Calculated properties

We ran r²SCAN+U on the (211) facet of MgMo2O4 (Fd-3m) (remark: may be polar) and found that its γ_surf is 1.9 J m-2.